Computed values

SnPbS2 in C2/m by PET-OMAD-S (machine-learned potential) → mean atomic volume 24.6 Å³ per atom
CuAuPdSc in I-4m2, nickel-on-palladium substitution, 1 in 8 by r²SCAN → energy of substitution 0.89 eV
Si13C in Imm2 by HSE → formation energy from the elements 0.10 eV per atom
Zn3HgSTe3 in Amm2, (010) facet, 21.2 Å film by r2SCAN+rVV10 → ionization energy 5.41 eV
PtRuP in F-43m by GGA-PBEsol → bulk modulus B 262 GPa
AlHf2Ge4 in P-4m2 by r²SCAN → density of states N(E) averaged over approximately E_F ± 0.4 eV 0.257 states/eV per atom
ilmenite TiNiO3 in R-3, vanadium-on-titanium substitution, 1 in 8 by mBEEF (remark: not the ground state) → max. atomic spin moment m_s 1.653 μ_B
VTi2Hf2N5 in R-3m, neutral hafnium antisite on the titanium site, 40-atom cell, from the pure elements by r2SCAN+SOC (remark: doubtful: it includes the strain energy of another functional's geometry) → E_f -0.18 eV